Calculated properties

* TaRe (space group #221): DFT-r2SCAN formation energy -0.51 eV per atom
* La2RhGe3 (space group P6/mmm): DFT-r2SCAN formation energy -0.97 eV per atom
* barium sulphate (space group #141): DFT-r2SCAN formation energy -2.41 eV per atom; vs observed: BaSO4 (barite, Pnma): formation enthalpy -1465 kJ/mol (298 K)
* RbLiS (space group #129): DFT-r2SCAN formation energy -1.39 eV per atom